DFT results

Crystal, Case, Theory, Remark, Result
amorphous oxide of In and Ga in the atomic ratio 2:1, "O atom (neighbours In at 2.11 Å (which has 6 O), In at 2.18 Å (4 O), In at 2.24 Å (5 O), In at 2.52 Å (7 O); 3.46 Å from the defect) at an O vacancy holding one H (charge -1; as H on metal; the missing O was bonded to 2 In and 2 Ga; nearest metals In at 1.6 Å, In at 2.0 Å, Ga at 2.2 Å, Ga at 3.0 Å and Ga at 3.3 Å)", HSE06 ΔSCF on r²SCAN geometries, "not checked against measurements; a learned potential made the glass; it may ionize in a larger cell; metals trap two of the electrons, and in HSE06 such forms are almost never as stable as charge +1; includes a lasting rearrangement of the glass; without the cell's charged background, about 0.2 eV higher per unit of positive charge", ΔBE(O 1s) relative to the O mean in the defect-free film -1.28 eV
bare monoclinic HfO2(001), "O atom (bonded to H and O; donating an H bond to O) of intact adsorbed H2O2, coverage 0.95 per nm²", r²SCAN ΔSCF on r²SCAN+rVV10 geometries, "not checked against measurements; the surface is metastable, as it has a lower form; at best metastable, as a reacted form is lower; a bond of the surface opens; less sure, as electrons probably drifted into a level that the hole pulls down", BE(O 1s) − BE(O 1s of O bonded to H and O in gaseous H2O2) -1.68 eV; O 1s final-state shift referenced to the O bonded to O and H in H2O2(g) -2.56 eV
non-crystalline HfO2 layer over a non-crystalline Al2O3 underlayer, O atom (bonded to 1 Al at 1.74 Å and 2 Hf at 2.09 to 2.35 Å; 3.0 Å from the defect's centre; 0.2 Å into the amorphous HfO2 from the interface) at an O vacancy with added H (charge +1; 0.5 Å into the amorphous HfO2 from the interface) in a stack, HSE06 ΔSCF, atoms' shifts narrowly missed their lab check; one small model of the interface; includes a wider rearrangement of the stack; atoms move off their sites, ΔE_B(O 1s) relative to the same atom in the defect-free system -0.44 eV
amorphous oxide of In and Ga in the atomic ratio 1:2, "O atom (of a hydroxyl; neighbours Ga at 2.01 Å (which has 5 O), In at 2.20 Å (6 O); H at 0.973 Å; 0.97 Å from the defect) at interstitial H (charge -1; as a hydroxyl; nearest metals Ga at 2.4 Å, Ga at 2.6 Å, In at 2.7 Å, Ga at 2.9 Å and In at 2.9 Å)", r²SCAN ΔSCF, "a learned potential made the glass; metals trap two of the electrons, and in HSE06 such forms are almost never as stable as charge +1; includes a lasting rearrangement of the glass; without the cell's charged background, about 0.2 eV higher per unit of positive charge", ΔBE(O 1s) relative to the O mean in the defect-free film 1.05 eV
non-crystalline In–Ga–Zn oxide with [In]:[Ga]:[Zn] = 1:1:2, hydroxyl's O at interstitial H (charge -1; with two electrons trapped on metals), LAK ΔSCF on r²SCAN geometries, "a learned potential made the glass; without the cell's charged background, about 0.2 eV higher per unit of positive charge; most sites may ionize in a larger cell; some sites aren't minima in HSE06; most sites include a lasting rearrangement of the glass; most sites are probably less stable than at charge +1", "relative O 1s binding energy (O mean in the defect-free film set to zero), mean across the 12 sites with 1 In + 2 Zn coordination 1.03 eV; average O 1s binding energy shift of the 4 O atoms coordinated by 3 Zn, with respect to the O average in the defect-free film 0.93 eV"
nitrided SiO2 on the polar faces of 4H-SiC, O atom (bonded to 2 Si at 1.62 to 1.68 Å with an angle of 118°; 3.1 Å from the defect's centre; 4.0 Å into the amorphous SiO2 from the interface at the Si face (0001) of 4H-SiC) at interstitial H (charge +1; 1.4 Å into the amorphous SiO2 from the interface at the Si face (0001) of 4H-SiC) in a stack, PBEsol ΔSCF on HSE06 geometries, atoms' shifts narrowly missed their lab check; one small model of the interface, O 1s XPS peak shift toward higher binding energy from the average position inside the amorphous SiO2 before the defect is introduced 0.70 eV; O 1s initial-state shift with respect to the average binding energy in the interior of the amorphous SiO2 without the defect 1.02 eV; final-state relaxation component of the oxygen 1s photoemission shift from the average line inside the amorphous SiO2 before the defect is introduced -0.32 eV
"hydroxylated hexagonal La2O3(0001), with 10.0 OH per nm²", "surface O atom (bonded to H and 2 La, and to Al of the adsorbate; 0.2 Å above the adsorbate-free surface's top heavy atom) beside the adsorbed product of the step O-H* + AlCl3 → O-AlCl2* + HCl, coverage 0.83 per nm²", r²SCAN ΔSCF on r²SCAN+rVV10 geometries, "its lab check passed, but had no case like this; one of several forms of this termination; the surface is metastable, as it has a lower form; the substrate's O line converged slowly; the product may have lower forms; a little less sure, as it converged slowly", O 1s relative binding energy (substrate line set to zero) 3.75 eV; core-hole screening contribution to the O 1s BE shift relative to the substrate signal 1.73 eV
amorphous oxide of Ga and Zn in the atomic ratio 2:1, "O atom (neighbours Ga at 1.97 Å (which has 4 O), Zn at 1.97 Å (4 O), Zn at 2.10 Å (4 O), Zn at 2.11 Å (4 O); 3.89 Å from the defect) at an O vacancy (charge 0; the missing O was bonded to 3 Ga; nearest metals Ga at 1.6 Å, Ga at 1.7 Å, Zn at 3.4 Å, Zn at 3.4 Å and Ga at 3.5 Å)", r²SCAN ΔSCF, not checked against measurements; a learned potential made the glass; includes a lasting rearrangement of the glass, ΔBE(O 1s) relative to the O mean in the defect-free film 0.34 eV
amorphous ZrO2 between TiN(001) electrodes with 5.2 more O per nm², O atom (bonded to 3 Zr at 2.14 to 2.18 Å; 2.4 Å from the defect's centre; 3.9 Å into the amorphous ZrO2 from the electrode's outer plane) at an O vacancy (1.9 Å into the amorphous ZrO2 from the electrode's outer plane) in a stack, PBEsol ΔSCF on r²SCAN geometries, atoms' shifts narrowly missed their lab check; one small model of the interface; a lower structure may be missing; the shift's zero is unsure by a few tenths of an eV, "O 1s BE shift (reference: mean peak position in defect-free amorphous ZrO2, 3–5.5 Å from the metal) 0.00 eV; initial-state contribution to the O 1s core-level shift relative to the average line 3 to 5.5 Å from the metal in defect-free amorphous ZrO2 0.12 eV; final-state contribution to the O 1s core-level shift relative to the average line 3 to 5.5 Å from the metal in defect-free amorphous ZrO2 -0.12 eV"
antiferrodistortive SrTiO3, "defect pair of magnesium incorporated on the titanium sublattice and an oxygen vacancy defect, charge 0, on the O site with 2 Ti at 1.96 Å and 4 Sr at 2.76 Å, atom: O with 1 Ti at 1.86 Å, 1 Mg at 1.99 Å and 4 Sr at 2.67 to 2.89 Å, 2.0 Å from the defect", HSE06 ΔSCF on r²SCAN geometries, such values missed their lab check, O 1s binding energy shift with respect to the corresponding site in the pristine bulk -0.14 eV; O 1s XPS chemical shift vs. the mean of all oxygen sites in the defect-free crystal -0.15 eV
non-crystalline Al2O3 layer over a non-crystalline InGaZnO4 underlayer, "O atom (bonded to 1 H at 0.98 Å, 1 Ga at 1.92 Å and 2 In at 2.23 to 2.47 Å; bonded to the added H; 5.8 Å into the amorphous InGaZnO4 from the interface) at C on O's site with added H (charge +7; 4.6 Å into the amorphous InGaZnO4 from the interface) in a stack", PBEsol ΔSCF on HSE06 geometries, atoms' shifts narrowly missed their lab check; one small model of the interface; includes a wider rearrangement of the stack; an unsure alignment; atoms move off their sites, ΔE_B(O 1s) relative to the same atom in the defect-free system 2.55 eV; contribution of initial-state effects to the oxygen 1s XPS shift compared with the same atom without the defect 1.78 eV; final-state relaxation contribution to the O 1s BE shift vs. the same atom with no defect 0.77 eV
pristine aluminum (111) substrate, "O atom (bonded to C and Si; O-C 1.44 Å, O-Si 1.61 Å; one of 2 alike) of intact adsorbed Si(OEt)4, areal coverage of 0.91 per square nanometer", RPBE ΔSCF on r²SCAN+rVV10 geometries, not checked against measurements; the hole is probably overscreened in this small cell, "core-level O 1s binding-energy shift (relative to O bonded to C and Si in gaseous Si(OEt)4, after adding the adsorbate-free surface's work function) 0.05 eV"
hydroxylated anatase TiO2 (001) facet with 4.7 singly coordinated OH groups per nm², "O atom (in C4H10AlO; bonded to C and Al; accepting an H bond from O) of the adsorbed product of the step O-H* + AlMe2(OiPr) → O-AlMe(OiPr)* + CH4, areal coverage of 0.78 per square nanometer", r²SCAN ΔSCF on r²SCAN+rVV10 geometries, not checked against measurements; the real surface's full reconstruction is left out; the product may have lower forms, O 1s binding energy shift relative to O bonded to C and Al in gas-phase AlMe2(OiPr) 0.11 eV; initial-state part of the O 1s shift (relative to O bonded to C and Al in gaseous AlMe2(OiPr)) 1.30 eV; final-state (screening) part of the O 1s shift (relative to O bonded to C and Al in gaseous AlMe2(OiPr)) -1.19 eV
low-density a-InGaZnO4 (ρ = 4.75 g/cm³), "O atom (neighbours Ga at 1.88 Å (which has 4 O), In at 2.07 Å (5 O), In at 2.12 Å (5 O); 2.76 Å from the defect) at an O vacancy with one H 4.1 Å away (charge +1; as H on metal; the missing O was bonded to 2 Ga and 1 Zn; the metals nearest to the vacant site are Zn at 2.0 Å, Ga at 2.5 Å, Ga at 3.3 Å, In at 3.6 Å and In at 3.7 Å)", r²SCAN ΔSCF, "not checked against measurements; a learned potential made the glass; includes a lasting rearrangement of the glass; without the cell's charged background, about 0.2 eV higher per unit of positive charge", ΔBE(O 1s) relative to the O mean in the defect-free film 0.09 eV
bare β-Ga2O3 (010) surface, "O atom (bonded to C, and to Ga of the surface; accepting an H bond from O) of intact adsorbed hexafluoroacetylacetone (enol), areal coverage of 0.73 per square nanometer", r²SCAN ΔSCF on r²SCAN+rVV10 geometries, "not checked against measurements; the surface is metastable, as it has a lower form; at best metastable, as a reacted form is lower; a bond of the surface opens", "core-level O 1s binding-energy shift relative to O bonded to C in gaseous Hhfac -0.56 eV; initial-state part of the O 1s shift (relative to O bonded to C in gaseous Hhfac) 0.58 eV; O 1s CLS, final-state (screening) term, relative to O bonded to C in gaseous Hhfac -1.14 eV"
amorphous oxide of In and Ga in the atomic ratio 3:1, "O atom (neighbours In at 2.10 Å (which has 5 O), In at 2.18 Å (5 O), In at 2.35 Å (5 O), In at 2.38 Å (5 O); 2.6 Å from the defect) at an O vacancy holding two H (charge 0; as two H on metals; the missing O was bonded to 4 In; nearest metals In at 2.2 Å, In at 2.2 Å, In at 2.2 Å, In at 2.4 Å and In at 3.7 Å)", HSE06 ΔSCF on r²SCAN geometries, not checked against measurements; a learned potential made the glass, ΔBE(O 1s) relative to the O mean in the defect-free film -0.11 eV
amorphous oxide of In and Ga in the atomic ratio 1:5, "O atom (neighbours Ga at 1.88 Å (which has 4 O), Ga at 1.93 Å (5 O), Ga at 1.95 Å (5 O); 2.73 Å from the defect) at an O vacancy holding two H (charge 0; as two H on metals; the missing O was bonded to 1 In and 2 Ga; nearest metals Ga at 1.6 Å, Ga at 2.1 Å, In at 2.4 Å, Ga at 3.2 Å and Ga at 3.6 Å)", LAK ΔSCF on r²SCAN geometries, not checked against measurements; a learned potential made the glass, ΔBE(O 1s) relative to the O mean in the defect-free film -0.71 eV
amorphous oxide of In and Zn in the atomic ratio 2:1, "O atom (neighbours In at 2.06 Å (which has 5 O), In at 2.09 Å (6 O), In at 2.15 Å (6 O)), quenched sample no. 7, free of defects", LAK ΔSCF on r²SCAN geometries, not checked against measurements; a learned potential made the glass, ΔBE(O 1s) relative to the O mean in the defect-free film -0.13 eV
non-crystalline In–Ga–Zn oxide with [In]:[Ga]:[Zn] = 1:2:1, hydroxyl's O at an O vacancy holding two H (charge +2), LAK ΔSCF on r²SCAN geometries, "a learned potential made the glass; without the cell's charged background, about 0.2 eV higher per unit of positive charge; some sites include a lasting rearrangement of the glass", "mean O 1s binding energy of 8 sites minus that of all O atoms in the defect-free film 1.60 eV; O 1s core-level shift (CLS) from the mean O 1s BE of the defect-free film, minimum across 8 sites 0.98 eV; O 1s BE shift vs. the defect-free film's O mean (highest of 8 sites) 2.23 eV"
amorphous In-Ga-Zn oxide (In:Ga:Zn = 2:1:3), "O atom (neighbours Zn at 1.94 Å (which has 4 O), In at 2.04 Å (4 O), In at 2.10 Å (5 O); 3.88 Å from the defect) at interstitial H (charge -1; as H on metal; nearest metals Zn at 1.7 Å, In at 1.8 Å, Zn at 2.7 Å, Zn at 2.8 Å and Zn at 3.0 Å)", HSE06 ΔSCF on r²SCAN geometries, "not checked against measurements; a learned potential made the glass; usually not the lowest form at this charge; includes a lasting rearrangement of the glass; without the cell's charged background, about 0.2 eV higher per unit of positive charge", ΔBE(O 1s) relative to the O mean in the defect-free film -0.49 eV
non-crystalline In–Ga–Zn oxide with [In]:[Ga]:[Zn] = 2:3:1, "O atom (neighbours Ga at 1.92 Å (which has 4 O), Ga at 1.95 Å (5 O), In at 2.19 Å (6 O), Zn at 2.39 Å (4 O); 2.42 Å from the defect) at interstitial H (charge -1; as H on metal; nearest metals Zn at 1.7 Å, Ga at 2.0 Å, In at 2.2 Å, In at 2.3 Å and Zn at 2.9 Å)", LAK ΔSCF on r²SCAN geometries, "not checked against measurements; a learned potential made the glass; usually not the lowest form at this charge; without the cell's charged background, about 0.2 eV higher per unit of positive charge", ΔBE(O 1s) relative to the O mean in the defect-free film -0.23 eV
SiO2/Si(001) stack, O atom (bonded to 2 Si at 1.59 to 1.66 Å with an angle of 152°; 3.5 Å from the defect's centre; 0.7 Å into the Si from the interface) at P on Si's site with added H (charge +2; 2.7 Å into the Si from the interface) in a stack, PBEsol ΔSCF on HSE06 geometries, atoms' shifts narrowly missed their lab check; one small model of the interface, ΔE_B(O 1s) relative to the same atom in the defect-free system 1.15 eV; contribution of initial-state effects to the oxygen 1s XPS shift compared with the same atom without the defect 1.18 eV; final-state relaxation contribution to the O 1s BE shift vs. the same atom with no defect -0.03 eV
non-crystalline HfO2 layer over a non-crystalline InGaZnO4 underlayer, O atom (bonded to 4 Hf at 2.20 to 2.46 Å; 1.3 Å from the defect's centre; 3.0 Å into the amorphous HfO2 from the interface) at an O vacancy (charge +2; 3.7 Å into the amorphous HfO2 from the interface) in a stack, PBEsol ΔSCF on HSE06 geometries, atoms' shifts narrowly missed their lab check; one small model of the interface; includes a wider rearrangement of the stack, ΔE_B(O 1s) relative to the same atom in the defect-free system 0.53 eV; contribution of initial-state effects to the oxygen 1s XPS shift compared with the same atom without the defect 0.60 eV; final-state relaxation contribution to the O 1s BE shift vs. the same atom with no defect -0.07 eV
amorphous In-Ga-Zn oxide (In:Ga:Zn = 1:3:6), "O atom (neighbours Ga at 1.82 Å (which has 4 O), Ga at 1.85 Å (4 O), Zn at 2.16 Å (3 O); 2.55 Å from the defect) at an O vacancy holding one H (charge -1; as H on metal; the missing O was bonded to 4 Zn; nearest metals Zn at 1.6 Å, Zn at 1.8 Å, Zn at 1.8 Å, Zn at 2.3 Å and Zn at 3.1 Å)", LAK ΔSCF on r²SCAN geometries, "not checked against measurements; a learned potential made the glass; metals trap two of the electrons, and in HSE06 such forms are almost never as stable as charge +1; without the cell's charged background, about 0.2 eV higher per unit of positive charge", ΔBE(O 1s) relative to the O mean in the defect-free film 0.07 eV